Simulation summary

amorphous In-Ga-Zn oxide (In:Ga:Zn = 1:1:4), Zn atom (bonded to 4 O; 2.90 Å from the defect) at an O vacancy holding one H (charge -1; as H on metal; the missing O was bonded to 4 Zn; nearest metals Zn at 1.1 Å, Zn at 1.6 Å, Zn at 2.2 Å, Zn at 3.2 Å and Zn at 3.3 Å) | LAK on r2SCAN geometries (remark: such values missed their lab check; a learned potential made the glass; metals trap two of the electrons, and in HSE06 such forms are almost never as stable as charge +1; includes a lasting rearrangement of the glass) | ⁶⁷Zn NQCC (C_Q): 20.2 MHz
alpha-quartz SiO2, substitutional Se impurity at the O site (Se_O), spin-polarized, total moment 1 μB at charge state -1 and 0 μB at charge state -2, not the lowest-energy structure but a metastable one at charge state -2 | DD-r2SCAN (remark: one charge is never the lowest (negative U); it has rearranged away from the named sites) | ε(-1/-2) − E_v: 9.54 eV | E_c − ε(-1/-2): 1.04 eV
InGaZnO4 (space group P2/m), Al on Ga's site next to a vacancy of In, Ga and Zn ordered in rows, charge -3, on the In site with 6 O at 2.15 to 2.21 Å, atom: Al with 5 O at 1.78 to 2.13 Å, part of the defect | PBEsol ΔSCF on r2SCAN geometries (remark: such values missed their lab check, which had only other elements) | Al 2p core-level binding energy shift relative to substitutional Al on the Ga site in charge state 0: -0.93 eV
wurtzite AlN, N–H defect pair (N_i–H_i), +1 charge state, S = 1/2, symmetry close to C1 | DD-PBE0 on HSE06 geometries | sum of Al atomic spin populations: 0.05 electrons | sum of H atomic spin populations: 0.01 electrons | sum of N atomic spin populations: 0.94 electrons
bare, unpassivated (-111) surface of the monoclinic polymorph of ZrO2, surface Zr atom (bonded to 6 O, and to N of the adsorbate; 1.0 Å below the adsorbate-free surface's top heavy atom; one of 3 alike) beside the adsorbed product of the step Hf(NEtMe)4 → Hf(NEtMe)3* + NEtMe*, adsorption density 0.75 nm⁻² | HSE06 ΔSCF on r2SCAN+rVV10 geometries (remark: its lab check passed, but had no case like this; its calibration, in a metal, may not carry over; the product may have lower forms; less sure for a transition metal in a compound) | Zr 3d5/2 core-electron binding energy (CEBE) from the adsorbate-free substrate's vacuum level on a scale anchored to one measured line: 186.69 eV
the gas-phase dissociative ionization e⁻ + SeH(OtBu) → SeH⁺ + OtBu + 2 e⁻ | r2SCAN-D4//ωB97X-D3(BJ) (remark: not checked against measurements) | thermochemical reaction threshold ΔE(0 K): 11.87 eV
clean (0001) surface of ruthenium, reaction C4H7O2* → C4H7O* + O* at a full inhibitor layer of butanoic acid (bound by nPrCOOH → C4H7O2* + ½ H2; 6.3 per nm²), simulation cell cross-section 1.57 nm² | transition-state theory on r2SCAN+rVV10 (remark: this method missed its lab check on layers' densities and losses) | forward Arrhenius activation energy at 250 °C: 1.52 eV | common logarithm of the preexponential factor (in s⁻¹) of the forward rate constant at 250 °C: 13.3 | log10 of the forward reaction rate constant in s⁻¹, T = 250 °C: -1.4 | log₁₀ of the forward reaction rate per surface site (s⁻¹) at 250 °C, back reaction ignored: -1.4
a-InZnO (In:Zn = 1:5), O atom (bonded to 2 In and 2 Zn; 3.62 Å from the defect) at an O vacancy (charge +2; the missing O was bonded to 3 In and 2 Zn; nearest metals In at 2.5 Å, In at 2.5 Å, Zn at 2.5 Å, In at 2.6 Å and Zn at 2.7 Å) | DFT-r2SCAN (remark: not checked against measurements; a learned potential made the glass; without the cell's charged background, about 0.2 eV higher per unit of positive charge; with the core hole its sign may differ) | initial-state contribution to the O 1s binding energy shift from the average over O atoms in the defect-free film: 0.13 eV | initial-state oxygen 1s core-electron binding energy minus that of the same atom without the defect: 0.25 eV